r2SCAN predicts that La3MnPt8 (R3m) has a per-atom electron population of the occupied La(5d) states of 2.2, a La 5d-band center vs. EF (occupied states) of -3.35 eV, a per-atom electron population of the occupied La(4f) states of 0.2, a La 4f-band center vs. EF (occupied states) of -2.55 eV, a per-atom electron population of the occupied Mn(3d) states of 5.3 and a Mn 3d-band center vs. EF (occupied states) of -4.01 eV.

r2SCAN predicts that rhombohedral ZrNi9Zn2 (No. 166) has an orbital-resolved DOS at EF for Zr 4d (eV⁻¹ per Zr atom) of 0.54, an orbital-resolved DOS at EF for Ni 3d (eV⁻¹ per Ni atom) of 0.83 and an orbital-resolved DOS at EF for Zn 3d (eV⁻¹ per Zn atom) of 0.007.

r2SCAN+rVV10 gives orthorhombic Ca3BiP (No. 59) an average net Bader charge per Ca atom of 1.39 e, an average net Bader charge per Bi atom of -2.03 e and an average net Bader charge per P atom of -2.13 e.

r2SCAN gives monoclinic La3Pt7Si4 (No. 12) a formation energy per atom of -1.1 eV/atom.

r2SCAN+rVV10 shifted to the HSE06 gap predicts that CsLuMnS3 (Cmcm) has a direct absorption onset at α = 1 μm⁻¹ of 3.41 eV, a theoretical offset of the absorption onset above the band gap of 0.15 eV, a direct absorption onset at α = 10 μm⁻¹ of 3.55 eV, an optical absorption coefficient for vertical transitions at a wavelength of 589 nm of 0.00 per μm and a theoretical maximum power conversion efficiency of a 0.5 μm thick solar cell from direct absorption of 1.7 %.

HSE06 predicts that La2RhIrP2O2 (P-4m2) has a theoretical band-gap energy of 0.0 eV.

r2SCAN+rVV10 gives rhombohedral Si3H (No. 166) a theoretical direct band gap of 1.70 eV.

r2SCAN predicts that rhombohedral K4La3PuO8 (No. 166) has a volume of 18 A^3/atom.